Q: What does DFT (r2SCAN) give for tetragonal Be2TeS in No. 122?
A: The cell volume per atom is 18 Å3/atom.

Task: estimate the DFT (r2SCAN) result for orthorhombic IrPTe in No. 61.
Answer: lattice thermal conductivity κ_a at 300 K from r2SCAN BTE calculations 27.49 W/mK, b-axis lattice thermal conductivity at 300 K from the Boltzmann transport equation with r2SCAN 29.72 W/mK, r2SCAN BTE lattice thermal conductivity along c at 300 K 17.05 W/mK, phonon MFP at 50% of cumulative κ_L at 300 K from the Boltzmann transport equation with r2SCAN 119.5 nm, direction-averaged phonon thermal conductivity of the isotopically pure crystal at 300 K from the Boltzmann transport equation with r2SCAN 26.63 W/mK and relative weight of four-phonon processes in the scattering of heat-conducting phonons at 300 K (r2SCAN Boltzmann transport) 4.7 %

Task: estimate the DFT (r2SCAN) result for tetragonal TaCuAg2Te4 in No. 111 (temperature: 300).
Answer: r2SCAN BTE lattice thermal conductivity along c at 300 K 3.20 W/mK

Task: estimate the r²SCAN+rVV10 result for Cs2Te2S in Pnma.
Answer: cell volume per atom 39 Å3/atom

Task: estimate the DFT (r2SCAN) result for cubic RuBa2H6 in No. 225.
Answer: K_0 45 GPa

Q: What does r²SCAN+D4 give for rhombohedral GeSi2As in No. 166?
A: The density is 3.84 g/cm3 and the energy above the convex hull of competing phases is 49 meV per atom.

Q: What does DFT (r2SCAN) give for orthorhombic BeB2C2 in No. 59?
A: The density is 2.33 g/cm3, the energy above the convex hull of competing phases is 12 meV per atom and the E_coh is 6.43 eV per atom.

Task: estimate the DFT (r2SCAN) result for a (10-10)-oriented trigonal AlSiCN surface in No. 156 (remark: may be polar).
Answer: surface energy per unit area 2.8 J/m^2

Task: estimate the DFT (r2SCAN) result for tetragonal GaSi2PO2N4 in No. 122.
Answer: largest principal value of the r2SCAN BTE lattice thermal conductivity tensor at 300 K 47.73 W/mK

Q: What does DFT (r2SCAN) give for hexagonal InScN2 in No. 187 (temperature: 300)?
A: The r2SCAN BTE lattice thermal conductivity along c at 300 K is 37.89 W/mK.

Task: estimate the DFT (r2SCAN) result for monoclinic AlSr2SiBO7 in No. 4 (remark: without LO-TO splitting).
Answer: highest-frequency Γ mode without LO–TO splitting 1080 cm-1

Task: estimate the DFT (r2SCAN) result for triclinic Sn7Ba4Na2Sb2O24 in No. 2.
Answer: modulus of rigidity (G) 31 GPa and E-modulus 83 GPa

Task: estimate the r²SCAN+rVV10 result for hexagonal AlIn5S9 in No. 185.
Answer: density 4.49 g/cm3 and E_coh 3.78 eV per atom

Task: estimate the hybrid DFT (HSE06) result for AgMgBeAlTe4 in Pc.
Answer: calculated band gap E_g 2.9 eV

Task: estimate the r²SCAN, from the optical spectrum result for rhombohedral Mg14GeO13 in No. 166.
Answer: intraband plasma energy ħω_p 3.17 eV

Q: What does r²SCAN+rVV10 give for the (11-1) surface of NaAgIn2Se4 in P2/c?
A: The surface energy per unit area is 0.6 J/m^2.